compound & symmetry & theory & theoretical VBM–CBM gap [eV] \\
\hline
AgYTeSe & Cmm2 & HSE06 & 1.35 \\
Pd3ZnIn3 & R-3m & r2SCAN & 0.00 \\